Calculated properties

Formula & Case & Theory & Remark & E_ads = E(surface + reactant) − E(surface) − E(reactant) [eV] \\
\hline
(101) surface of α-cristobalite SiO₂ with a single-silanol density of 4.9 nm⁻² & etch step (*O)3Si(NH2) + HCl(g) → (*O)3SiCl + NH3(g) (HCl replacing NH2), in-plane cell area of 1.63 nm² & HSE06-D3(BJ)//r2SCAN+rVV10 with a CCSD(T) cluster correction & not checked against measurements; a proton is already shared or passed in the adsorbed state & -0.68 \\